First-principles data

Calculations on LaMg3Sb5Se6S6 in #8 with DFT-r2SCAN yield a cell volume per atom of 27.5 Å³ per atom.
With r2SCAN+U, we obtain for LiZnCr(PO4)2 in #143 a crystal density of 3.57 g/cm^3.
With r2SCAN+U, we obtain for Ca4CrV3O12 in #88 a formation energy of -2.92 eV atom⁻¹.
With r2SCAN+D3, we obtain for LiBe5NOF12 in #5 a crystal density of 1.41 g/cm^3 and a formation energy with respect to competing phases of 48 meV/atom.
Calculations on CaAlSiH in #156 with DFT-r2SCAN yield a total magnetic moment per atom of 0.00 Bohr magnetons per atom.
With DFT-HSE06, we obtain for indium monoxide (InO) in #139 (temperature: 300) a largest principal value of the lattice thermal conductivity tensor at 300 K (HSE06, phonon BTE) of 23.91 W/mK, an isotopically pure mean κ_L at 300 K (HSE06, BTE) of 22.71 W/mK, a 4-phonon scattering normalised by total scattering for heat-transporting modes at 300 K (phonon Boltzmann equation, HSE06 hybrid DFT) of 5.8 %, a Λ_50 at 300 K (phonon BTE, HSE06) of 117.8 nm, a lattice thermal conductivity along the a axis at 300 K from the Boltzmann transport equation with HSE06 of 23.91 W/mK and a lattice thermal conductivity along the b axis at 300 K from the Boltzmann transport equation with HSE06 of 23.91 W/mK.
With DFT-HSE06, we obtain for CoGaV3Se8 in #160 a calculated minimum vertical gap between the valence and conduction bands of 1.36 eV.
With DFT-r2SCAN, we obtain for Be2Al3BS8 in #81 a total magnetic moment per atom of 0.00 Bohr magnetons per atom.
Calculations on ScHfTiB6 in #187 with r2SCAN+rVV10 yield a crystal density of 6.58 g/cm^3, a formation energy with respect to competing phases of 17 meV/atom, an atomization energy per atom of 7.00 eV atom⁻¹ and a density of states at the Fermi level of 0.17 per eV per atom.
With DFT-r2SCAN, we obtain for Ho6WO12 in #148 a formation energy of -3.67 eV atom⁻¹.
With DFT-r2SCAN, we obtain for the (100) surface plane of Sc4SnSb3 in #221 a surface energy γ of 0.65 J m-2.
Calculations on Li2Ni19Si6O32 in #160 with DFT-HSE06 yield a calculated band gap E_g of 3.92 eV.
Calculations on AgZn3 in #25 with DFT-r2SCAN yield a cell volume per atom of 14.9 Å³ per atom.
With the bands' velocities (r2SCAN, with PBEsol's spin-orbit correction), we obtain for Ta4C3 in R3m a plasma frequency ω_p (r²SCAN, with any spin-orbit correction) of 1.84 eV.
Calculations on Ag2ZnSiO4 in #20 with DFT-HSE06 yield a calculated band gap E_g of 2.35 eV.
Calculations on HfTa2VRe4 in R-3m with DFT-r2SCAN yield a total magnetic moment per atom of 0.00 Bohr magnetons per atom.